First-principles data

We ran HSE06 on the (1 1 0) Au8Sn surface in I4/mmm, No. 139 (12.5 Å slab) and found that its DOS near E_F (about ±0.2 eV) is 0.282 states/eV per atom.

When Pd2Cu in I4/mmm, No. 139 is calculated with MGGAC, the DOS near E_F (about ±0.2 eV) is 1.018 states/eV per atom and the ⟨v_F⟩ is 3.459 10⁵ m/s.

We ran vdW-DF2 on Ir7Rh2 in P-31m, No. 162 and found that its DOS near E_F (about ±0.2 eV) is 1.045 states/eV per atom.

When the (1 1 0) MgZr2Rh surface in P4mm, No. 99 (6.8 Å slab) is calculated with r2SCAN, the DOS near E_F (about ±0.2 eV) is 0.908 states/eV per atom.